DFT results

* amorphous SiO2 on amorphous InGaZnO4, Ga atom (bonded to 5 O at 1.87 to 2.04 Å; bonded to the added O; 3.0 Å into the amorphous InGaZnO4 from the interface) at interstitial O (charge -2; 1.8 Å into the amorphous InGaZnO4 from the interface) in a stack: HSE06 ΔSCF (remark: atoms' shifts narrowly missed their lab check; one small model of the interface; includes a wider rearrangement of the stack) core-level Ga 2p binding-energy shift (relative to the same atom without the defect) -0.99 eV
* amorphous In-Ga-Zn-O (In:Ga:Zn = 3:2:1), Ga atom (neighbours O at 1.80, 1.85, 1.87 and 1.93 Å; nearest metal In at 3.11 Å; 2.45 Å from the defect) at interstitial H (charge +1; as a hydroxyl; nearest metals Ga at 2.4 Å, Zn at 2.7 Å, In at 2.7 Å, Ga at 2.8 Å and In at 3.2 Å): HSE06 ΔSCF on r2SCAN geometries (remark: not checked against measurements; a learned potential made the glass; without the cell's charged background, about 0.2 eV higher per unit of positive charge) core-level Ga 2p binding-energy shift (relative to its element's mean in the defect-free film) 0.44 eV
* SiO2/GaN stack with interfaces on the polar GaN faces, Ga atom (bonded to 3 N at 1.87 to 1.89 Å; 2.3 Å from the defect's centre; 1.1 Å into the GaN from the interface at the Ga face (0001) of GaN) at an O vacancy (charge +2; 0.7 Å into the amorphous SiO2 from the interface at the Ga face (0001) of GaN) in a stack: PBEsol ΔSCF on HSE06 geometries (remark: atoms' shifts narrowly missed their lab check; one small model of the interface) core-level Ga 2p binding-energy shift (relative to the same atom without the defect) 1.26 eV, initial-state part of the Ga 2p shift (relative to the same atom without the defect) 1.51 eV, final-state (screening) part of the Ga 2p shift (relative to the same atom without the defect) -0.25 eV
* In-Ga-O in the amorphous phase (In:Ga at. ratio 1:5), Ga atom (neighbours O at 1.81, 1.83, 1.86 and 1.88 Å; nearest metal Ga at 2.82 Å), melt-quench model no. 7, without defects: r2SCAN ΔSCF (remark: not checked against measurements; a learned potential made the glass) core-level Ga 2p binding-energy shift (relative to its element's mean in the defect-free film) 0.13 eV